First-principles data

Within isotropic Eliashberg theory in PBEsol, Ni3N (P6322) is found to have a Tc (isotropic Migdal–Eliashberg) of 0.0 K.

Within DFT-r2SCAN, NaMgHfH5 (P3m1) is found to have an average volume per atom of 10.6 A^3/atom.

Within r2SCAN+rVV10, ordered In2Te0.5Se2.5 (Pm) is found to have an average volume per atom of 28.6 A^3/atom.

Within DFT-PBEsol, KRh2B2 (I4/mmm) is found to have a ρph(300 K) along the most conductive axis of 14.73 μΩ·cm, a resistivity anisotropy ρ_max/ρ_min of 11.15, a phonon contribution to the electrical resistivity at 77 K (Ziman formula) of 2.45 μΩ·cm, a temperature coefficient of resistivity (TCR) due to electron-phonon scattering at 300 K of 0.42 % per K, a Drude scattering time τ at 300 K of 15.4 fs and a Drude plasma frequency ωp from PBEsol of 3.87 eV.